Computed values

BaFe(CO3)2 in P-1 by r²SCAN+U → energy above the convex hull 20 meV/atom, density 4.12 g/cm3
Rb2AuHCl6 in I4/mmm by r²SCAN+rVV10 → ΔE_f -1.31 eV atom⁻¹
In2AlCrS6 in C2/c by r²SCAN → size of the Al NMR quadrupolar coupling C_Q 4.25 MHz, highest-frequency Al NQR line 1.27 MHz, principal component of the electric field gradient at the chromium site 1.75 ×10²¹ V/m², Cr quadrupolar asymmetry parameter η_Q 0.18, size of the Cr NMR quadrupolar coupling C_Q 6.35 MHz, highest-frequency Cr NQR line 3.19 MHz
Sr2Cr2OSe2F2 in I4/mmm by HSE06 → theoretical band gap 1.74 eV
HfTiRhIr in F-43m by r²SCAN → ε_2^inter(3 eV) 14, ε_2^inter(5 eV) 13
Ca2Al7 in R-3m by r²SCAN → number of electrons in occupied 3p states per Al atom 2.4, normalized first moment of the occupied Al 3p projected density of states about E_F -3.50 eV
Ti2RhZn in P4/mmm by r²SCAN → minimum titanium–rhodium bond distance d_min 2.67 Å, minimum titanium–zinc bond distance d_min 2.71 Å
ZrTiAs2 in P-6m2 by r²SCAN → volume per atom 18.9 Å3/atom
TiVMo3 in Cmcm by r²SCAN → hyperbolic window width 0.00 eV, mean interband ε″ (800–2500 nm) 57
Zr4SnN2S in P-6m2 by r²SCAN → mean Zr Bader volume 13.7 Å^3, mean Sn Bader volume 28.3 Å^3, mean N Bader volume 12.8 Å^3, mean S Bader volume 20.8 Å^3
Sc2ZrZn2 in Cmcm by r²SCAN → electronic DOS at the Fermi energy 0.87 per eV per atom
Pt2AuZn5 in I4/mmm by r²SCAN → CIE 1976 lightness 89, CIE a* -4, b* (CIELAB color) 22, C*_ab 23
La2Ni3AgAs4 in P-4m2 by r²SCAN → Re(ε) at 633 nm 5.4, imaginary permittivity ε″ at 633 nm 16
BaCu2(PO4)2 in P-1 by r²SCAN → elastic constant C45 -0.1 GPa, elastic constant C46 6.3 GPa, elastic constant C56 -2.3 GPa
KAl9O14 in P21/c by HSE06 → theoretical band gap 6.05 eV
KBa2BiO5 in Immm by r²SCAN → volume per atom 18.8 Å3/atom